| compound | case | functional | remark | ¹⁷O quadrupolar coupling constant C_Q [MHz] |
|---|---|---|---|---|
| low-density amorphous structure of InGaZnO₄ at 4.75 grams per cubic centimetre | O atom (bonded to 1 In, 1 Ga and 2 Zn; 3.31 Å from the defect) at an O vacancy holding one H (charge +1; as H on metal; the missing O was bonded to 1 In and 2 Ga; nearest metals In at 2.0 Å, Ga at 2.7 Å, Ga at 2.9 Å, Zn at 3.2 Å and Zn at 3.3 Å) | LAK on r²SCAN geometries | such values missed their lab check; a learned potential made the glass; includes a lasting rearrangement of the glass | -2.11 |